DFT results

With BEEF-vdW, we obtain for ordered Cd$_{0.4}$Mg$_{0.6}$S$_{0.6}$Se$_{0.4}$ (space group Imm2) (+0.8% (010) biaxial strain) an average electron effective mass of 0.20 m_e. Calculations on GdNi2P2 (space group I4/mmm) with r²SCAN (remark: doubtful: it includes the strain energy of another functional's geometry) yield an E$_f$ of -1.07 eV atom⁻¹. With evGW@r2SCAN, we obtain for wolframite-type InNbO$_4$ (+1% [010] uniaxial strain) an absorption edge at α = 10 μm⁻¹ of 5.796 eV, a reflectivity at 589 nm of 12.52 %, a refractive index n (λ = 589 nm) of 2.095, an absorption index k at 589 nm of 0.000, a refractive index n (λ = 193 nm) of 3.210 and an absorption index k at 193 nm of 0.802. Calculations on Mg$_4$WTe$_3$O$_{16}$ (space group C2) (-3% (001) biaxial strain) with PET-OMAD-S+D3(BJ) (machine-learned potential) yield a volume per atom of 10.7 Å^3/atom.